Q: What does HSE06 on r²SCAN geometries give for an O atom (bonded to 2 In and 2 Ga at 1.84 to 2.48 Å) in amorphous In-Ga-Zn oxide (In:Ga:Zn = 4:1:1) (defect-free, quenched sample 7) (remark: such values missed their lab check; a learned potential made the glass)?
A: The electric quadrupole coupling constant C_Q of the O-17 nucleus is -3.89 MHz.

Q: What does HSE06 on r²SCAN geometries give for an O atom (bonded to 2 Ga and 1 Zn; 2.76 Å from the defect) at an O vacancy holding one H (charge -1; as H on metal; the missing O was bonded to 1 Ga and 2 Zn; nearest metals Zn at 1.6 Å, Ga at 1.7 Å, Zn at 2.1 Å, Zn at 3.2 Å and Ga at 3.3 Å) in amorphous oxide with a metal composition of In:Ga:Zn = 1:1:2 (remark: such values missed their lab check; a learned potential made the glass; it may ionize in a larger cell; metals trap two of the electrons, and in HSE06 such forms are almost never as stable as charge +1)?
A: The electric quadrupole coupling constant C_Q of the O-17 nucleus is 4.38 MHz.

Task: estimate the r2SCAN result for an O atom (bonded to 4 In at 2.09 to 2.25 Å) in amorphous In2O3 (defect-free, quenched sample 5) (remark: such values missed their lab check; a learned potential made the glass).
Answer: electric quadrupole coupling constant C_Q of the O-17 nucleus 3.14 MHz and quadrupolar asymmetry parameter ηQ 0.25

Q: What does LAK on r²SCAN geometries give for an O atom (bonded to 2 In and 1 Ga; 3.73 Å from the defect) at interstitial H (charge +1; as a hydroxyl; nearest metals Zn at 2.3 Å, Ga at 2.5 Å, Ga at 2.6 Å, In at 2.6 Å and In at 2.9 Å) in amorphous oxide with a metal composition of In:Ga:Zn = 2:1:3 (remark: such values missed their lab check; a learned potential made the glass)?
A: The electric quadrupole coupling constant C_Q of the O-17 nucleus is 3.76 MHz.

Task: estimate the LAK on r²SCAN geometries result for an O atom (bonded to 4 Zn; 3.44 Å from the defect) at an O vacancy (charge 0; the missing O was bonded to 1 Ga and 3 Zn; nearest metals Ga at 1.6 Å, Zn at 1.7 Å, Zn at 1.8 Å, Zn at 2.7 Å and Zn at 3.0 Å) in amorphous oxide with a metal composition of In:Ga:Zn = 1:3:6 (remark: such values missed their lab check; a learned potential made the glass).
Answer: electric quadrupole coupling constant C_Q of the O-17 nucleus -1.32 MHz

Task: estimate the r2SCAN result for an O atom (bonded to 3 In and 1 Ga; 3.12 Å from the defect) at interstitial H (charge -1; as H on metal; nearest metals In at 1.8 Å, In at 1.9 Å, In at 2.9 Å, In at 3.0 Å and Ga at 3.7 Å) in a-InGaO (In:Ga = 2:1) (remark: such values missed their lab check; a learned potential made the glass; usually not the lowest form at this charge).
Answer: electric quadrupole coupling constant C_Q of the O-17 nucleus -2.70 MHz and quadrupolar asymmetry parameter ηQ 0.68

Task: estimate the HSE06 on r²SCAN geometries result for an O atom (bonded to 3 Ga at 1.82 to 1.93 Å) in amorphous In-Ga oxide (In:Ga = 1:5) (defect-free, quenched sample 8) (remark: such values missed their lab check; a learned potential made the glass).
Answer: electric quadrupole coupling constant C_Q of the O-17 nucleus 5.83 MHz

Q: What does LAK on r²SCAN geometries give for an O atom (bonded to 3 In and 1 Ga; 3.91 Å from the defect) at interstitial H (charge +1; as a hydroxyl; nearest metals In at 2.6 Å, Ga at 2.6 Å, Ga at 2.7 Å, In at 2.9 Å and In at 2.9 Å) in amorphous In-Ga oxide (In:Ga = 3:1) (remark: such values missed their lab check; a learned potential made the glass)?
A: The electric quadrupole coupling constant C_Q of the O-17 nucleus is -1.95 MHz.

Task: estimate the HSE06 on r²SCAN geometries result for an O atom (bonded to 3 Ga at 1.86 to 1.90 Å) in amorphous oxide with a metal composition of In:Ga:Zn = 2:3:1 (undefected host, quenched structure no. 8) (remark: such values missed their lab check; a learned potential made the glass).
Answer: electric quadrupole coupling constant C_Q of the O-17 nucleus 6.15 MHz

Task: estimate the HSE06 on r²SCAN geometries result for an O atom (bonded to 3 Ga; 2.86 Å from the defect) (the higher in coupling of 2 such) at interstitial H (charge +1; as a hydroxyl; nearest metals Ga at 2.3 Å, Ga at 2.4 Å, Ga at 2.4 Å, Ga at 2.5 Å and Ga at 2.9 Å) in amorphous Ga2O3 (remark: such values missed their lab check; a learned potential made the glass).
Answer: electric quadrupole coupling constant C_Q of the O-17 nucleus 5.58 MHz

Task: estimate the HSE06 on r²SCAN geometries result for an O atom (bonded to 2 Ga and 1 Zn; 3.88 Å from the defect) at interstitial H (charge -1; as H on metal; nearest metals Ga at 1.7 Å, Ga at 1.8 Å, Ga at 2.8 Å, Ga at 3.0 Å and Ga at 3.6 Å) in a-GaZnO (Ga:Zn = 5:1) (remark: such values missed their lab check; a learned potential made the glass; usually not the lowest form at this charge; includes a lasting rearrangement of the glass).
Answer: electric quadrupole coupling constant C_Q of the O-17 nucleus 5.61 MHz

Task: estimate the r2SCAN result for an O atom (bonded to 2 Ga and 1 Zn; 3.78 Å from the defect) at an O vacancy with one H 2.6 Å away (charge -1; as H on metal; the missing O was bonded to 3 Ga; the metals nearest to the vacant site are Ga at 1.4 Å, Ga at 1.6 Å, Ga at 2.2 Å, Ga at 3.4 Å and Zn at 3.4 Å) in a-GaZnO (Ga:Zn = 2:1) (remark: such values missed their lab check; a learned potential made the glass; metals trap two of the electrons).
Answer: electric quadrupole coupling constant C_Q of the O-17 nucleus 5.10 MHz and quadrupolar asymmetry parameter ηQ 0.66

Q: What does HSE06 on r²SCAN geometries give for an O atom (of a hydroxyl; neighbours Zn at 1.93 Å (which has 4 O), In at 2.22 Å (7 O); H at 0.965 Å; 0.97 Å from the defect) at interstitial H (charge -1; as a hydroxyl; nearest metals Zn at 2.5 Å, In at 2.6 Å, Zn at 2.9 Å, In at 2.9 Å and Zn at 3.4 Å) in amorphous oxide with a metal composition of In:Ga:Zn = 1:1:4 (remark: such values missed their lab check; a learned potential made the glass; metals trap two of the electrons, and in HSE06 such forms are almost never as stable as charge +1; includes a lasting rearrangement of the glass; the sign means little, as η is near 1)?
A: The electric quadrupole coupling constant C_Q of the O-17 nucleus is -7.30 MHz and the quadrupolar asymmetry parameter ηQ is 0.98.

Q: What does LAK on r²SCAN geometries give for an O atom (bonded to 2 In and 2 Zn; 2.60 Å from the defect) at interstitial H (charge -1; as a hydroxyl; nearest metals Zn at 2.4 Å, Zn at 2.7 Å, Zn at 2.7 Å, In at 2.8 Å and In at 2.9 Å) in a-InZnO (In:Zn = 2:1) (remark: such values missed their lab check; a learned potential made the glass; it may ionize in a larger cell; metals trap two of the electrons, and in HSE06 such forms are almost never as stable as charge +1; includes a lasting rearrangement of the glass)?
A: The electric quadrupole coupling constant C_Q of the O-17 nucleus is -2.45 MHz.

Task: estimate the HSE06 on r²SCAN geometries result for an O atom (bonded to 2 In and 1 Ga; 2.60 Å from the defect) at interstitial H (charge -1; as a hydroxyl; nearest metals Ga at 2.3 Å, Ga at 2.6 Å, In at 2.6 Å, Ga at 2.7 Å and In at 2.7 Å) in a-InGaO (In:Ga = 1:1) (remark: such values missed their lab check; a learned potential made the glass; metals trap two of the electrons, and in HSE06 such forms are almost never as stable as charge +1; includes a lasting rearrangement of the glass).
Answer: electric quadrupole coupling constant C_Q of the O-17 nucleus 3.78 MHz

Q: What does r2SCAN give for an O atom (bonded to 2 In and 1 Ga at 1.90 to 2.07 Å) in amorphous In-Ga-Zn oxide (In:Ga:Zn = 2:1:1) (defect-free, quenched sample 8) (remark: such values missed their lab check; a learned potential made the glass)?
A: The electric quadrupole coupling constant C_Q of the O-17 nucleus is 4.60 MHz and the quadrupolar asymmetry parameter ηQ is 0.60.

Q: What does HSE06 on r²SCAN geometries give for an O atom (bonded to 1 Ga and 2 Zn; 2.84 Å from the defect) at interstitial H (charge -1; as H on metal; nearest metals Ga at 1.6 Å, Zn at 1.8 Å, Ga at 2.9 Å, Ga at 3.2 Å and In at 3.4 Å) in amorphous oxide with a metal composition of In:Ga:Zn = 3:2:1 (remark: such values missed their lab check; a learned potential made the glass; usually not the lowest form at this charge)?
A: The electric quadrupole coupling constant C_Q of the O-17 nucleus is 5.18 MHz.

Q: What does r2SCAN give for an O atom (bonded to 2 Ga and 1 Zn; 3.20 Å from the defect) at interstitial H (charge -1; as a hydroxyl; nearest metals Zn at 2.5 Å, Ga at 2.5 Å, Zn at 2.5 Å, Ga at 2.6 Å and Ga at 3.0 Å) in a-GaZnO (Ga:Zn = 1:1) (remark: such values missed their lab check; a learned potential made the glass; metals trap two of the electrons; includes a lasting rearrangement of the glass)?
A: The electric quadrupole coupling constant C_Q of the O-17 nucleus is 5.68 MHz and the quadrupolar asymmetry parameter ηQ is 0.24.

Q: What does LAK on r²SCAN geometries give for an O atom (bonded to 1 In and 3 Ga; to 3 Ga without the defect; 3.89 Å from the defect) at an O vacancy (charge +2; the missing O was bonded to 1 In, 1 Ga and 1 Zn; nearest metals Ga at 2.0 Å, Zn at 2.3 Å, In at 2.8 Å, Ga at 3.1 Å and Zn at 3.1 Å) in amorphous oxide with a metal composition of In:Ga:Zn = 1:4:1 (remark: such values missed their lab check; a learned potential made the glass; includes a lasting rearrangement of the glass; the sign means little, as η is near 1)?
A: The electric quadrupole coupling constant C_Q of the O-17 nucleus is -4.18 MHz.

Q: What does r2SCAN give for an O atom (bonded to 4 In at 2.02 to 2.58 Å) in amorphous oxide with a metal composition of In:Ga:Zn = 5:1:6 (undefected host, quenched structure no. 6) (remark: such values missed their lab check; a learned potential made the glass)?
A: The electric quadrupole coupling constant C_Q of the O-17 nucleus is 3.51 MHz and the quadrupolar asymmetry parameter ηQ is 0.56.

Task: estimate the r2SCAN result for an O atom (bonded to 4 In; 2.95 Å from the defect) at an O vacancy holding two H (charge 0; as two H on metals; the missing O was bonded to 2 In and 2 Zn; nearest metals Zn at 2.0 Å, In at 2.1 Å, Zn at 2.5 Å, In at 2.7 Å and In at 3.4 Å) in a-InZnO (In:Zn = 1:1) (remark: such values missed their lab check; a learned potential made the glass; the structure isn't a minimum in HSE06).
Answer: electric quadrupole coupling constant C_Q of the O-17 nucleus -1.82 MHz and quadrupolar asymmetry parameter ηQ 0.49

Q: What does HSE06 on r²SCAN geometries give for an O atom (bonded to 2 In, 1 Ga and 1 Zn; 2.62 Å from the defect) at an O vacancy (charge +2; the missing O was bonded to 2 In and 2 Zn; nearest metals Zn at 2.2 Å, In at 2.5 Å, Zn at 2.6 Å, In at 2.7 Å and Zn at 3.6 Å) in amorphous oxide with a metal composition of In:Ga:Zn = 3:1:1 (remark: such values missed their lab check; a learned potential made the glass)?
A: The electric quadrupole coupling constant C_Q of the O-17 nucleus is 4.15 MHz.

Task: estimate the r2SCAN result for an O atom (bonded to 1 In, 1 Ga and 2 Zn at 1.88 to 2.25 Å) in amorphous oxide with a metal composition of In:Ga:Zn = 2:1:2 (undefected host, quenched structure no. 6) (remark: such values missed their lab check; a learned potential made the glass).
Answer: electric quadrupole coupling constant C_Q of the O-17 nucleus 3.23 MHz and quadrupolar asymmetry parameter ηQ 0.81

Task: estimate the r2SCAN result for an O atom (bonded to 2 In, 1 Ga and 1 Zn; to 1 In, 1 Ga and 1 Zn without the defect; 2.57 Å from the defect) at interstitial H (charge -1; as H on metal; nearest metals In at 2.0 Å, In at 2.0 Å, Zn at 2.6 Å, Zn at 3.0 Å and Ga at 3.2 Å) in amorphous oxide with a metal composition of In:Ga:Zn = 5:1:3 (remark: such values missed their lab check; a learned potential made the glass; usually not the lowest form at this charge; the sign means little, as η is near 1).
Answer: electric quadrupole coupling constant C_Q of the O-17 nucleus -2.97 MHz and quadrupolar asymmetry parameter ηQ 0.90

Q: What does r2SCAN give for an O atom (bonded to 1 In and 3 Zn; 3.78 Å from the defect) at two interstitial H from a split H2 (charge 0; as one H on metal and a hydroxyl; the metals nearest to either H are Zn at 1.7 Å, In at 2.1 Å, Zn at 2.5 Å, Zn at 2.5 Å and In at 2.7 Å) in melt-quenched amorphous InGaZnO₄ (quench rate 270 K/ps) (remark: such values missed their lab check; a learned potential made the glass)?
A: The electric quadrupole coupling constant C_Q of the O-17 nucleus is 2.63 MHz and the quadrupolar asymmetry parameter ηQ is 0.77.

Task: estimate the LAK on r²SCAN geometries result for an O atom (bonded to 1 Ga and 3 Zn; 3.77 Å from the defect) at an O vacancy (charge +2; the missing O was bonded to 1 Ga and 2 Zn; nearest metals Zn at 2.1 Å, Zn at 2.1 Å, Ga at 2.5 Å, Zn at 2.9 Å and Zn at 3.3 Å) in a-GaZnO (Ga:Zn = 1:2) (remark: such values missed their lab check; a learned potential made the glass; includes a lasting rearrangement of the glass).
Answer: electric quadrupole coupling constant C_Q of the O-17 nucleus -2.66 MHz

Task: estimate the r2SCAN result for an O atom (bonded to 1 In and 3 Zn; 2.53 Å from the defect) at interstitial H (charge -1; as H on metal; nearest metals Zn at 1.6 Å, Zn at 1.7 Å, Zn at 2.0 Å, Zn at 2.6 Å and Zn at 3.4 Å) in amorphous In-Zn oxide (In:Zn = 1:3) (remark: such values missed their lab check; a learned potential made the glass; usually not the lowest form at this charge).
Answer: electric quadrupole coupling constant C_Q of the O-17 nucleus -0.77 MHz and quadrupolar asymmetry parameter ηQ 0.88

Q: What does LAK on r²SCAN geometries give for an O atom (bonded to 4 In; 3.09 Å from the defect) (the higher in coupling of 2 such) at an O vacancy holding two H (charge +2; as one H on metal and a hydroxyl; the missing O was bonded to 2 In and 1 Ga; nearest metals Ga at 1.8 Å, In at 2.0 Å, In at 2.3 Å, In at 3.2 Å and In at 3.5 Å) in amorphous oxide with a metal composition of In:Ga:Zn = 10:1:1 (remark: such values missed their lab check; a learned potential made the glass)?
A: The electric quadrupole coupling constant C_Q of the O-17 nucleus is 1.82 MHz.

Q: What does LAK on r²SCAN geometries give for an O atom (bonded to 2 In, 1 Ga and 1 Zn; 2.67 Å from the defect) at interstitial H (charge -1; as H on metal; nearest metals In at 1.8 Å, Zn at 2.0 Å, Ga at 2.7 Å, In at 2.8 Å and Zn at 2.9 Å) in amorphous oxide with a metal composition of In:Ga:Zn = 3:1:2 (remark: such values missed their lab check; a learned potential made the glass; usually not the lowest form at this charge; includes a lasting rearrangement of the glass)?
A: The electric quadrupole coupling constant C_Q of the O-17 nucleus is -3.12 MHz.

Q: What does HSE06 on r²SCAN geometries give for an O atom (bonded to 1 In and 1 Ga; 2.58 Å from the defect) at interstitial H (charge -1; as H on metal; nearest metals In at 1.9 Å, In at 2.0 Å, Ga at 3.2 Å, Ga at 3.2 Å and In at 3.5 Å) in amorphous In-Ga oxide (In:Ga = 1:2) (remark: such values missed their lab check; a learned potential made the glass; usually not the lowest form at this charge; includes a lasting rearrangement of the glass)?
A: The electric quadrupole coupling constant C_Q of the O-17 nucleus is -6.52 MHz.

Q: What does r2SCAN give for an O atom (bonded to 3 In; 3.65 Å from the defect) at an O vacancy holding one H (charge -1; as H on metal; the missing O was bonded to 3 In; nearest metals In at 1.7 Å, In at 2.0 Å, In at 2.3 Å, In at 2.9 Å and Zn at 3.4 Å) in amorphous In-Zn oxide (In:Zn = 5:1) (remark: such values missed their lab check; a learned potential made the glass; the structure isn't a minimum in HSE06; it may ionize in a larger cell; metals trap two of the electrons, and in HSE06 such forms are almost never as stable as charge +1)?
A: The electric quadrupole coupling constant C_Q of the O-17 nucleus is 3.64 MHz and the quadrupolar asymmetry parameter ηQ is 0.73.

Task: estimate the LAK on r²SCAN geometries result for an O atom (bonded to 1 In and 4 Zn; to 1 In and 3 Zn without the defect; 2.89 Å from the defect) at interstitial H (charge -1; as H on metal; nearest metals Zn at 1.6 Å, In at 2.0 Å, Zn at 2.7 Å, Zn at 2.8 Å and Zn at 3.1 Å) in amorphous In-Ga-Zn oxide (In:Ga:Zn = 4:2:3) (remark: such values missed their lab check; a learned potential made the glass; usually not the lowest form at this charge; includes a lasting rearrangement of the glass).
Answer: electric quadrupole coupling constant C_Q of the O-17 nucleus 0.97 MHz